With r²SCAN ΔSCF on r²SCAN+rVV10 geometries, we obtain for a surface W atom (bonded to 10 W, and to I of the adsorbate; level with the adsorbate-free surface's top heavy atom; one of 2 alike) beside intact adsorbed EtI on pristine tungsten (110) substrate (coverage 0.88 per nm²) (remark: its lab check passed, but had no case like this; at best metastable, as a reacted form is lower) an EB(W 4f7/2) (EF = 0, calibrated to one experimental line) of 31.19 eV, a W 4f7/2 chemical shift referenced to the substrate's own W 4f7/2 line of -0.20 eV, an initial-state term of ΔEB(W 4f7/2) relative to the substrate line of -0.04 eV and a final-state relaxation term in BE(W 4f7/2) − BE(substrate W 4f7/2) of -0.16 eV.